First-principles data

At the DFT-r2SCAN level, a (0 1 0)-oriented surface of Al1 Li1 Se2 [Pna2₁] (16.5 Å slab) shows a specific surface energy of 0.51 J/m².
According to DFT-PBEsol, a thin film exposing the (110) face of Al2 Ni1 Pt1 (around 8 Å in thickness) has an E_vac − E_F of 4.85 eV.
According to DFT-PBEsol, a (112̄0)-oriented surface of C2 Hf1 Ti2 [R3̄m] (4.7 Å slab) has a density of states N(E) averaged over approximately E_F ± 0.2 eV of 0.786 states/eV per atom.
According to DFT-r2SCAN, Cd1 Pb1 Sn1 Te3 [Imm2] has a density of states N(E) averaged over approximately E_F ± 0.2 eV of 0.107 states/eV per atom.